Calculated properties

- P42/nmc tetragonal Hf0.5Zr0.5O2 containing 6.25% calcium and 6.25% tungsten on the metal sites, cell and ions relaxed to zero stress, single Hf14Zr14Ca2W2O64 SQS cell: r2SCAN+rVV10 (remark: the tetragonal cell is distorted, and is tetragonal only on average) cell volume per cation 33.81 Å^3
- wurtzite Al0.83Sc0.17N with Ga on 50% of the cation sites, stress-free, one quasi-random Ga24Al16Sc8N48 cell: r2SCAN+rVV10 cell volume per cation 22.89 Å^3, lattice constant ratio (c/a) 1.598, mean wurtzite u value 0.3820
- Al-doped tetragonal (P42/nmc) Hf0.5Zr0.5O2 with Al on 6.25% of cation sites and compensating vacancies on 1.56% of O sites, in-plane lattice fixed to the polar phase's (111) plane at -3% biaxial strain, most stable orientation of this phase, one Hf15Zr15Al2O63 special quasirandom structure: r2SCAN+rVV10 (remark: the tetragonal cell is distorted, and is tetragonal only on average) cell volume per cation 33.42 Å^3, half the trace of the in-plane stress tensor (tensile positive) -0.2 GPa
- polar orthorhombic (Pca21) Hf0.5Zr0.5O2 with Ti on 6.25% of the cation sites, (111) film at +1% biaxial strain, one quasi-random Hf15Zr15Ti2O64 cell, uniform polarization reversal with the polar and spacer layers swapping roles: r2SCAN+rVV10 (remark: another path to the same state is lower) average volume per cation in the transition-state structure 35.17 Å^3, calculated electronic band gap (at the transition state) 3.83 eV
- polar Pca2₁ HfO2 containing Cd on 9.38% of cation sites together with compensating O-site vacancies on 4.69% of O sites, fully relaxed, one Hf29Cd3O61 SQS, lowest unconstrained polarization switching pathway found for 32 f.u.: r2SCAN+rVV10 (remark: the saddle is unconfirmed) average volume per cation in the transition-state structure 33.35 Å^3, calculated electronic band gap (at the transition state) 3.65 eV
- wurtzite-structure Zn0.67Mg0.33O with 4.17% cation-site occupancy by hafnium and 4.17% charge-compensating metal-site vacancies, cell and ions relaxed to zero stress, single Zn28Mg16Hf2O48 SQS cell: r2SCAN+rVV10 cell volume per cation 23.38 Å^3, lattice constant ratio (c/a) 1.512, mean wurtzite u value 0.4107
- polar Pca2₁ ZrO2 containing Sr on 3.12% of cation sites together with compensating O-site vacancies on 1.56% of O sites, in-plane lattice fixed to the polar phase's (001) plane at +2% biaxial strain, most stable orientation of this phase, one Zr31SrO63 special quasirandom structure: r2SCAN+rVV10 cell volume per cation 34.86 Å^3, half the trace of the in-plane stress tensor (tensile positive) 5.4 GPa
- polar Pca2₁ ZrO2 containing Sc on 6.25% of cation sites together with compensating O-site vacancies on 1.56% of O sites, uniform cation-plane-crossing switching path through Pbcm (oxygen crosses), (001) film, ε_biax = +2%, one quasirandom Zr30Sc2O63 cell: r2SCAN+rVV10 average volume per cation in the transition-state structure 33.80 Å^3, calculated electronic band gap (at the transition state) 3.42 eV
- wurtzite AlN co-doped with Li (4.17% of cation sites) and Ta (4.17% of cation sites), cell and ions relaxed to zero stress, single Al44Li2Ta2N48 SQS cell: r2SCAN+rVV10 cell volume per cation 21.08 Å^3, lattice constant ratio (c/a) 1.590, mean wurtzite u value 0.3836
- polar Pca2₁ HfO2 containing Cd on 3.12% of cation sites together with compensating O-site vacancies on 1.56% of O sites, zero pressure, single Hf31CdO63 SQS realization, uniform (no nucleation or domain walls) switching via Pbcm with through-plane O displacement past the cations: r2SCAN+rVV10 average volume per cation in the transition-state structure 32.49 Å^3, calculated electronic band gap (at the transition state) 3.27 eV
- polar Pca2₁ HfO2 containing Sm on 18.8% of cation sites together with compensating O-site vacancies on 4.69% of O sites, cell and ions relaxed to zero stress, single Hf26Sm6O61 SQS cell: r2SCAN+rVV10 (remark: the polar phase is strongly distorted) cell volume per cation 34.49 Å^3, average anion off-centering along the polar direction, relative to the fluorite sites 0.184 Å
- polar Pca2₁ Hf0.5Zr0.5O2 containing Sr on 3.12% of cation sites together with compensating O-site vacancies on 1.56% of O sites, (001) film, equibiaxial strain -1%, one SQS realization, cell contents Zr16Hf15SrO63: r2SCAN+rVV10 cell volume per cation 33.31 Å^3, average anion off-centering along the polar direction, relative to the fluorite sites 0.289 Å, half the trace of the in-plane stress tensor (tensile positive) -4.6 GPa
- wurtzite AlN co-doped with Mg (12.5% of cation sites) and Ge (12.5% of cation sites), cell and ions relaxed to zero stress, single Al36Mg6Ge6N48 SQS cell: r2SCAN+rVV10 cell volume per cation 21.42 Å^3, lattice constant ratio (c/a) 1.602, mean wurtzite u value 0.3815
- polar Pca2₁ Hf0.5Zr0.5O2 containing Mg on 3.12% of cation sites together with compensating O-site vacancies on 1.56% of O sites, (001) layer under equibiaxial strain of +2%, one Zr16Hf15MgO63 special quasi-random cell, domain-wall-free switching with interchange of spacer and polar sublayers: r2SCAN+rVV10 average volume per cation in the transition-state structure 34.59 Å^3, calculated electronic band gap (at the transition state) 4.12 eV
- polar Pca2₁ ZrO2 containing Bi on 6.25% of cation sites together with compensating O-site vacancies on 1.56% of O sites, fully relaxed, one Zr30Bi2O63 SQS, lowest unconstrained polarization switching pathway found for 32 f.u.: r2SCAN+rVV10 average volume per cation in the transition-state structure 34.50 Å^3, calculated electronic band gap (at the transition state) 3.28 eV
- layered hexagonal (held flat) AlN with B on 8.33% of the cation sites, clamped to the wurtzite phase's (0001) plane at -2% biaxial strain, one quasi-random Al44B4N48 cell: r2SCAN+rVV10 cell volume per cation 18.67 Å^3, lattice constant ratio (c/a) 1.596, half the trace of the in-plane stress tensor (tensile positive) -38.9 GPa